Computed values

O replacing Sb in CdGa4Sb4Se (R3m) (Wyckoff site 3a, x = 0, y = 0, z = 0.95) was studied in r2SCAN+rVV10 with HSE06 band edges, where its ε(-/+) − E_v equals 0.41 eV and its E_c − ε(-/+) equals 0.39 eV.

Within HSE06, Ca vacancy in Ca2ThSi8O20 (I422) (remark: further charges may be stable) is found to have an ε(2-/-) − E_v of 1.74 eV and an E_c − ε(2-/-) of 5.05 eV.

The Si-vacancy pair (Si_Hf–V_Hf) in monoclinic hafnia (P21/c) was studied in PBE0 (remark: the host may rearrange around Si_Hf–v_Hf(0); Si_Hf–v_Hf can rearrange into a lower defect), where its ε(3-/0) − E_v equals 2.09 eV.

Within r2SCAN with HSE06 band edges, O vacancy in Sr2MgMoO6 (I4/m) (site 4e at 0 0 0.26) (remark: further charges may be stable) is found to have an ε(+/2+) − E_v of 2.61 eV and an E_c − ε(+/2+) of 0.93 eV.

Within HSE06, Nb replacing Ti in Ag2Ti4O9 (C2/m) (4i position, fractional coordinates 0.39, 0, 0.14) (remark: further charges may be stable) is found to have an ε(0/+) − E_v of 2.59 eV and an E_c − ε(0/+) of 0.58 eV.

N replacing O in ordered Sn0.25Ge0.75O2 (Immm) (Wyckoff position 4j (0.5, 0, 0.31)) was studied in HSE06, where its ε(-/0) − E_v equals 2.17 eV and its E_c − ε(-/0) equals 1.13 eV.

Within DD-RSH-CAM, Li replacing Zn in Zn3InGaO6 (R3m) (Wyckoff site 3a, x = 0, y = 0, z = 0.12) is found to have an ε(0/+) − E_v of 1.22 eV, an E_c − ε(0/+) of 2.98 eV, an ε(-/0) − E_v of 1.81 eV and an E_c − ε(-/0) of 2.39 eV.

Sb on Te's site in OsTe2 (Pnnm) was studied in HSE06, where its ε(-/0) − E_v equals 0.01 eV and its E_c − ε(-/0) equals 1.11 eV.

Within HSE06, N on S's site in 3R beta-CuSCN (R3m) is found to have an ε(-/0) − E_v of 0.70 eV and an E_c − ε(-/0) of 2.72 eV.

An In-on-Cu antisite defect in CuAu-ordered copper indium sulfide (P-4m2) was studied in HSE06 (remark: further charges may be stable), where its ε(+/2+) − E_v equals 1.15 eV, its E_c − ε(+/2+) equals 0.04 eV, its ε(0/+) − E_v equals 1.18 eV and its E_c − ε(0/+) equals 0.01 eV.

Within r2SCAN with HSE06 band edges, Al on Si's site in AgGeSiP3 (Cm) is found to have an ε(-/0) − E_v of 0.04 eV and an E_c − ε(-/0) of 0.27 eV.

Within r2SCAN+rVV10 with HSE06 band edges, an Au vacancy in YAuS2 (R-3m) is found to have an ε(-/0) − E_v of 0.08 eV and an E_c − ε(-/0) of 2.67 eV.